Simulation summary

* Mo1 Ta3 W2 (space group Cmmm), (100) in-plane biaxial strain of -0.5%: r²SCAN longest distance from W to its first shell of neighbours 2.809 Å, strain normal to the (100) plane 0.630 %
* Nb1 S5 Te1 W2 (space group Cm), (010) in-plane biaxial strain of -1.5%: r2SCAN+D3(BJ) longest distance from W to its first shell of neighbours 2.705 Å, strain normal to the (010) plane 0.462 %